DFT results

| Crystal | Space group | System | Method | Remark | Ionization energy [eV] |
|---|---|---|---|---|---|
| Ge₆TeSe₅ | Cm, monoclinic | (010) slab, 11.9-Å-thick slab | GGA-PBEsol | - | 4.84 |
| RbLiHgF₆ | P312, trigonal | (11-20) slab, 8.1-Å-thick slab | HSE | - | 8.81 |
| MgSnO₂ | Ama2, orthorhombic | (100) slab, 14.5-Å-thick slab | r²SCAN+rVV10 | - | 4.61 |
| ZrS₂ | - | (001)-oriented slab, thickness ≈ 13 Å, O substituted for the outermost S | r²SCAN | - | 5.46 |
| ZrTaO₄ | P2₁/c, monoclinic | (001) slab, 10.5-Å-thick slab | HSE | - | 4.29 |
| GaAl₄PAs₄ | Imm2, orthorhombic | (100) slab, 6.0-Å-thick slab | r²SCAN | - | 5.63 |
| InAlO₃ | Pnma, orthorhombic | (100) slab, 10.5-Å-thick slab | GGA-PBEsol | - | 6.79 |
| Mo4S5Se2Te | - | Cl substituting for Se (site 2 of 2) in a sheet, 1 in 8 | HSE | doubtful | 4.81 |